Calculations on the reaction N-H* + PH3 → N-PH2* + H2 on amorphous Si₂N₂O slab bearing NH₂ (1.7 nm⁻²), OH (3.4 nm⁻²) and NH (3.4 nm⁻²) (1.18 nm² cell, gas at 10 Pa) with transition-state theory on ωB97M-V//r2SCAN+rVV10 (remark: r2SCAN+rVV10 missed its lab check on sticking probabilities; its edge-sharing tetrahedra may be unusually reactive; one patch of a glass that a learned potential made; the slab has a lower form) yield a log10 of the net turnover frequency in s⁻¹ at 150 °C, neglecting competing reactions of -25.9, a log10 of the net turnover frequency in s⁻¹ at 250 °C, neglecting competing reactions of -21.0, a log10 of the net turnover frequency in s⁻¹ at 350 °C, neglecting competing reactions of -17.6 and a log10 of the net turnover frequency in s⁻¹ at 450 °C, neglecting competing reactions of -15.1. With B3LYP-D4/C-PCM, we obtain for the aqueous cleavage of the Si-N bond of Si(OSiH3)2(OH)-NHSiH3 (a cluster model of silicon oxynitride) by H3PO4 (3 further explicit waters, etchant at 1 mol/L, associative path) (remark: this method missed its lab check; ωB97M-V's Si-N barriers are far below those from measured etch rates) a ΔG at 25 °C from the lower to the upper of the two points defining the ωB97M-V barrier of 41.2 kJ mol⁻¹.